Simulation summary

formula	symmetry	functional	mean atomic volume [Å³ per atom]
orthorhombic CdZn2S2Se	Imm2, No. 44	r²SCAN+D4	22